Computed values

1. YBiO2Br2 (space group Pmma): r2SCAN+rVV10 magnetic moment per atom 0.00 μB per atom
2. KHgSb (space group P4/nmm): r2SCAN magnetic moment per atom 0.00 μB per atom
3. rhombohedral K2Sn2O3: r2SCAN+rVV10 magnetic moment per atom 0.00 μB per atom
4. CaCdF4 (space group R-3m): r2SCAN magnetic moment per atom 0.00 μB per atom
5. TaH2 (space group Fm-3m): r2SCAN magnetic moment per atom 0.00 μB per atom
6. Ba2B3S6Br (space group P-6): HSE06 magnetic moment per atom 0.00 μB per atom
7. Zr3CON (space group Imm2): PBE magnetic moment per atom 0.00 μB per atom
8. TiNb8C8 (space group P-31m): PBEsol magnetic moment per atom 0.00 μB per atom